DFT results

Crystal & Space group & Case & Functional & Remark & Result & experimental value \\
\hline
CoSi$_{2}$ (cobalt disilicide) & Pnnm, orthorhombic & - & vdW-DF-C09 & - & DOS near E$_{F}$ (about ±0.4 eV) 0.464 states/eV per atom & - \\
copper manganese indium telluride CuMn$_{2}$InTe$_{4}$ & I-42m, tetragonal & - & r²SCAN & - & V/N 30.8 Å³ per atom & - \\
BaAg$_{2}$SiO$_{3}$Se & Cmm2, orthorhombic & -2% equibiaxial strain in (100) & PBEsol & - & calculated energy band gap 0.43 eV & - \\
scandium lead antimonide Sc$_{2}$PbSb & Cmcm, orthorhombic & - & HSE06 & - & bulk modulus 69 GPa & - \\
Sr3Pt & P6322 & - & r²SCAN & - & formation energy from the elements -0.58 eV/atom & - \\
GeFBr & P21/m & on the lattice of SnFBr & rVV10 & - & average nearest-neighbor distance ⟨d$_{NN}$⟩ 2.209 Å; average nearest-neighbor distance at the 3-coordinate Ge site 2.252 Å & - \\
intermetallic TiMo$_{7}$ & P4/mmm, tetragonal & - & r²SCAN & - & V/N 15.7 Å³ per atom & - \\
Tl$_{2}$O$_{2}$ClBr & Pmm2, orthorhombic & - & DD-PBE0 & - & calculated minimum direct band gap 2.201 eV & - \\
Pb$_{6}$SnSTe$_{6}$ & R3m, rhombohedral & - & r²SCAN & - & V/N 33.2 Å³ per atom & - \\
CuBiTe2 & I-42d & - & SevenNet-0 (machine-learned potential) & - & formation energy from the elements -0.15 eV/atom & CuBiTe2 (phase not stated): formation enthalpy = -61.3 kJ/mol, or -0.159 eV/atom (298 K, EMF) \\
MoAsF$_{6}$ & R-3, rhombohedral & - & r²SCAN & - & formation energy from the elements -2.29 eV/atom & - \\
intermetallic SrMg$_{6}$Zn$_{4}$ & P-6m2, hexagonal & - & HISS & - & DOS near E$_{F}$ (about ±0.4 eV) 0.324 states/eV per atom & - \\
URhAl & P-62m & +2.25% uniaxial strain along [0001] & r²SCAN & - & DOS near E$_{F}$ (about ±0.2 eV) 0.920 states/eV per atom; spin polarization near the Fermi level 40.67 %; largest local spin magnetic moment μ$_{spin}$ 2.178 Bohr magnetons & unstrained URhAl (ZrNiAl type, P-62m): ordered moment = 0.94 μB (for U, polarized neutron diffraction) \\
intermetallic CePt$_{2}$Zn$_{3}$ & P6/mmm, hexagonal & -2% equibiaxial strain in (0001) & PBEsol+SOC & - & magnetic moment 0.01 μB per atom & - \\
Ba3SrW2O6F8 & P1 & - & PET-OMat-S (machine-learned potential) & without LO-TO splitting & highest Γ-point phonon frequency 911 1/cm & - \\
intermetallic Co$_{2}$Ni$_{3}$ & I4/mmm, tetragonal & cell parameters taken from Rh$_{2}$Ni$_{3}$ & MN15-L & - & magnetic moment 1.29 μB per atom & - \\
Li2ZnSiTe4 & I-4 & - & PBEsol & - & formation energy from the elements -0.49 eV/atom & - \\
SnSi$_{3}$O$_{8}$ & P2/m, monoclinic & - & PET-OMat-S (machine-learned potential) & - & V/N 9.1 Å³ per atom & - \\
In$_{3}$Ga$_{5}$P$_{7}$Sb & Pm, monoclinic & - & r²SCAN & - & reflectivity at 589 nm 33.96 %; refractive index n (λ = 589 nm) 3.766; k at 589 nm 0.307; refractive index n (λ = 193 nm) 1.340; k at 193 nm 2.581 & - \\
intermetallic CaFe$_{5}$ & P6/mmm, hexagonal & - & PET-OMat-S (machine-learned potential) & - & bulk modulus 83 GPa & - \\
SnSiO$_{4}$ & F-43m, cubic & - & r²SCAN & - & calculated minimum direct band gap 3.754 eV & - \\
Pd$_{4}$Co$_{4}$Si$_{3}$Ge & Pm, monoclinic & - & PET-OMat-S (machine-learned potential) & - & lowest zone-center optical phonon frequency (negative if imaginary) 74.34 1/cm & - \\
intermetallic FePt$_{2}$Mn & Pmmm, orthorhombic & - & vdW-DF-cx & not the ground state & DOS near E$_{F}$ (about ±0.2 eV) 0.919 states/eV per atom; Fermi-surface average of v$_{F}$ 3.358 10⁵ m/s; spin polarization near the Fermi level -30.85 %; largest local spin magnetic moment μ$_{spin}$ 3.652 Bohr magnetons & - \\
tin silicide SnSi$_{2}$ & Pmna, orthorhombic & uniaxial ε_[010] = +3%, ε$_{⊥}$ = 0 & OFR2 & - & DOS near E$_{F}$ (about ±0.4 eV) 0.148 states/eV per atom & - \\